Computed values

BEEF-vdW on rev-vdW-DF2 geometries predicts that an ordered monolayer of the sulfonic acid C6H6O3S (R-SO3H → RSO3* + ½ H2, R = phenyl) on pristine (111) facet of Cu (remark: not checked against measurements; a small difference, which magnifies errors) has a reaction energy ΔEr per molecule inserted into the monolayer (from 3.64 to 4.55 molecules/nm², negative if downhill) of -1.0 eV and a reaction energy ΔEr per molecule inserted into the monolayer (from 4.55 to 5.21 molecules/nm², negative if downhill) of 5.6 eV.